Calculated properties

When LiDySe2 [R-3m, #166] is calculated with optPBE-vdW, the electronic density of states near the Fermi level (within about 0.4 eV) is 1.110 states/eV per atom, the spin polarization near the Fermi level is -85.84 % and the highest spin moment of any atom is 4.708 μ_B. When Co2Cu5 [Immm] is calculated with PBEsol, the mean atomic volume is 11.1 A^3/atom. When Cu2ZnGeTeSe3 [P1, #1] is calculated with WC (remark: doubtful: it includes the strain energy of another functional's geometry), the energy relative to the composition-weighted average of Cu2ZnGeTe4 and Cu2ZnGeSe4 in their I-4 forms is 9.932 meV/atom. When a (101)-oriented surface of Y4AgZn [P4/mmm, #123] (10.2 Å slab) is calculated with HSE06, the computed bandgap energy is 0.00 eV.